Simulation summary

Within r²SCAN on HSE06 geometries, a complex of a gallium vacancy defect and a silicon atom occupying a gallium lattice site in monoclinic InGaZnO4 (IGZO) (space group P2/m, no. 10) (Ga/Zn row ordering, -1 charge state, spin-1/2, near-C1 symmetry) (remark: this charge is never the stable one) is found to have a N↑ − N↓ summed over all Ga atoms of -0.01 electrons, a N↑ − N↓ summed over all In atoms of 0.00 electrons, a N↑ − N↓ summed over all O atoms of 0.95 electrons, a N↑ − N↓ summed over all Si atoms of 0.00 electrons and a N↑ − N↓ summed over all Zn atoms of 0.06 electrons.
Within DD-PBE0 on HSE06 geometries, a complex of an oxygen self-interstitial and an oxygen self-interstitial in beta-gallium(III) oxide (space group C2/m, no. 12) (q = +1, S = 1/2, approximately C1 symmetry) (remark: this charge is never the stable one) is found to have a N↑ − N↓ summed over all Ga atoms of -0.01 electrons and a N↑ − N↓ summed over all O atoms of 1.01 electrons.
Within DD-PBE0 on HSE06 geometries, Ga on Si's site in alpha-quartz SiO2 (space group P3221) (charge 0, spin 1/2, about C1 symmetry) (remark: HSE06, which gave the structure, may spread the hole too far) is found to have a N↑ − N↓ summed over all Ga atoms of -0.01 electrons, a N↑ − N↓ summed over all O atoms of 1.01 electrons and a N↑ − N↓ summed over all Si atoms of -0.01 electrons.
Within PBEsol on HSE06 geometries, a gallium atom occupying a silicon lattice site in beta-silicon nitride (q = 0, S = 1/2, approximate Cs symmetry) is found to have a N↑ − N↓ summed over all Ga atoms of 0.00 electrons, a N↑ − N↓ summed over all N atoms of 0.99 electrons and a N↑ − N↓ summed over all Si atoms of 0.01 electrons.
A nitrogen-on-gallium antisite in wurtzite gallium nitride (q = -1, S = 1/2, approximate Cs symmetry) was studied in DD-PBE0 on HSE06 geometries, where its N↑ − N↓ summed over all Ga atoms equals 0.09 electrons and its N↑ − N↓ summed over all N atoms equals 0.91 electrons.
A gallium vacancy defect in zinc-blende gallium phosphide (space group F-43m, no. 216) (charge state -1, S = 1, approximately C_3v symmetry) was studied in hybrid DFT (HSE06), where its N↑ − N↓ summed over all Ga atoms equals 0.17 electrons and its N↑ − N↓ summed over all P atoms equals 1.83 electrons.
Within PBEsol on HSE06 geometries, a complex of an indium vacancy defect and a gallium atom occupying an indium lattice site in bixbyite indium(III) oxide (S = 1/2 center of charge 0 and roughly C1 symmetry, on one In site coordinated by 6 O at 2.19 Å on average and another by 6 O at 2.19 Å on average) is found to have a N↑ − N↓ summed over all Ga atoms of 0.00 electrons, a N↑ − N↓ summed over all In atoms of 0.00 electrons and a N↑ − N↓ summed over all O atoms of 1.00 electrons.
Within hybrid DFT (HSE06), a gallium atom occupying a tin lattice site in tetragonal rutile tin dioxide (charge +1, spin 1, about C2v symmetry) is found to have a N↑ − N↓ summed over all Ga atoms of -0.01 electrons, a N↑ − N↓ summed over all O atoms of 2.04 electrons and a N↑ − N↓ summed over all Sn atoms of -0.03 electrons.